Task: estimate the SevenNet-0 (machine-learned potential) result for KSeO2Br (P21/m).
Answer: ΔE$_{f}$ -1.18 eV atom⁻¹

Task: estimate the hybrid DFT (HSE06) result for CsRb$_{2}$Au$_{3}$P$_{2}$ (R-3m) (remark: doubtful: it includes the strain energy of another functional's geometry).
Answer: ΔE$_{f}$ -0.53 eV atom⁻¹

Task: estimate the PET-MAD-S 1.6+D3(BJ) (machine-learned potential) result for YAsS$_{2}$ (Cm).
Answer: ΔE$_{f}$ -1.54 eV atom⁻¹

Task: estimate the rVV10 result for Li$_{2}$YScI$_{8}$ (C2/m).
Answer: ΔE$_{f}$ -1.64 eV atom⁻¹

Task: estimate the DFT (r2SCAN) result for Ta2MoC2Si (I4mm).
Answer: ΔE$_{f}$ -0.19 eV atom⁻¹

Task: estimate the OFR2 result for TaNb$_{3}$BiN$_{3}$ (Cm) (remark: doubtful: it includes the strain energy of another functional's geometry).
Answer: ΔE$_{f}$ -0.66 eV atom⁻¹

Q: What does DFT (r2SCAN) give for LuSbSe (I4/mmm)?
A: The ΔE$_{f}$ is -1.34 eV atom⁻¹.

Task: estimate the DFT (LDA) result for MoNi$_{2}$ (Fd-3m).
Answer: ΔE$_{f}$ -0.05 eV atom⁻¹

Task: estimate the DFT (r2SCAN) result for La2InNiB2N2 (No. 115).
Answer: ΔE$_{f}$ -0.89 eV atom⁻¹

Task: estimate the optB86b-vdW result for L10 VPt.
Answer: ΔE$_{f}$ -0.57 eV atom⁻¹

Q: What does r²SCAN+D4 give for NaCd2AlSe3S (Cm) (remark: doubtful: it includes the strain energy of another functional's geometry)?
A: The ΔE$_{f}$ is -1.02 eV atom⁻¹.

Task: estimate the DFT (r2SCAN) result for TiRuCN (I-4m2).
Answer: ΔE$_{f}$ -0.39 eV atom⁻¹

Task: estimate the r²SCAN+rVV10 result for BaCu$_{2}$O$_{2}$ (I4$_{1}$/amd).
Answer: ΔE$_{f}$ -1.52 eV atom⁻¹

Task: estimate the PET-OMAD-S (machine-learned potential) result for dipotassium diselenide (KSe) (P6$_{3}$/mmc).
Answer: ΔE$_{f}$ -0.92 eV atom⁻¹

Q: What does MACE-MPA-0 (machine-learned potential) give for ordered PtIn$_{0.2}$Al$_{0.8}$ (P4/mmm)?
A: The ΔE$_{f}$ is -0.84 eV atom⁻¹.

Q: What does DFT (r2SCAN) give for Rb4AlGa3Si2Ge2 (Imm2)?
A: The ΔE$_{f}$ is -0.19 eV atom⁻¹.